DFT results

At the r2SCAN on r2SCAN+rVV10 geometries level, a surface Hf atom (bonded to 6 O, and to Cl of the adsorbate; 1.9 Å below the adsorbate-free surface's top heavy atom; one of 2 alike) beside intact adsorbed WCl6 on hydroxylated m-HfO2(-111) with terminal and bridging OH coverages of 2.3 and 2.3 nm⁻² (adsorbate coverage of 0.76 per nm²) (remark: at best metastable, as a reacted form is lower; a bond of the surface opens) shows a Bader charge of Hf (ground state) of 2.61 e, a Bader charge of Hf (with the core hole, counting its charge) of 2.75 e and a range of the initial-state Hf 4f7/2 shifts over the like atoms (highest less lowest) of 0.32 eV.